DFT results

monoclinic ZrO2 (P21/c), C on O's site next to C on O's site, charge -2, on the O site with 4 Zr at 2.15 to 2.27 Å and the O site with 3 Zr at 2.05 to 2.16 Å by r2SCAN => Q_Zr (Bader, single atom at r = 3.0 Å from the defect centre) 2.54 e, Q_O (Bader, single atom at r = 3.0 Å from the defect centre) -1.30 e, Q_O (Bader, single atom at r = 3.1 Å from the defect centre) -1.36 e, Q_O (Bader, single atom at r = 3.2 Å from the defect centre) -1.30 e, Q_O (Bader, single atom at r = 3.3 Å from the defect centre) -1.36 e, ⟨q_Bader⟩ over 2 O atoms at 3.4 Å from the defect centre -1.32 e
monoclinic HfO₄Zr (Pc), vacancy–H defect pair (v_{O}–Hᵢ), -3 charge state, polar o-phase, Hf and Zr ordered on alternate (001) planes, O site with O–Zr = 2.04–2.16 Å (×2) and O–Hf = 2.13 Å (×1) by r2SCAN => Q_Zr (Bader, single atom at r = 1.9 Å from the defect centre) 1.89 e, Q_Zr (Bader, single atom at r = 2.1 Å from the defect centre) 1.71 e, Q_Hf (Bader, single atom at r = 2.1 Å from the defect centre) 2.58 e, Q_O (Bader, single atom at r = 2.4 Å from the defect centre) -1.37 e, ⟨q_Bader⟩ over 4 O atoms at 2.7 Å from the defect centre -1.35 e, ⟨q_Bader⟩ over 2 O atoms at 2.9 Å from the defect centre -1.35 e